Calculations on Ga2Os(001) [Fddd, No. 70] (6.5-Å-thick slab) with WC (remark: doubtful: it includes the strain energy of another functional's geometry) yield a surface energy of 2.0 J/m². Calculations on Ga2NP(010) [Cm, No. 8] (7.0-Å-thick slab) with r²SCAN yield a surface energy of 0.7 J/m².